First-principles data

DD-r2SCAN gives a vacancy on the oxygen sublattice next to carbon substituting for oxygen in baddeleyite-type HfO₂ (on the O site with 4 Hf neighbours at a mean 2.20 Å and the O site with 4 Hf neighbours at a mean 2.20 Å, net spin 1 μB at charge -1 and 0 μB at charge -2, in a metastable form at charge -1) (remark: the host also self-traps holes; such values missed their lab check) an emission FWHM at 0 K for hole capture in charge state -2 of 0.48 eV.